First-principles data

* SiC: 4H-SiC with 2 C added, structure d1de83: PBEsol energy from the start 0.75 eV
* Si: the Si(001) surface with 3 Ge added, structure cdd7ed: PBEsol energy from the start 0.96 eV
* HfO2: polar orthorhombic HfO2 with 1 C and 1 La added, and 1 Hf and 2 O removed, in charge state +1, structure 42f0fd: PBEsol energy from the start 0.23 eV
* SiO2: α-quartz with 2 N, 1 P and 1 H added, and 1 O and 1 Si removed, in charge state +1, structure 6e049b: PBEsol energy from the start -2.51 eV
* GaN: GaN with 1 C, 1 O and 1 H added, and 2 Ga and 1 N removed, structure 49df2c: PBEsol energy from the start -14.94 eV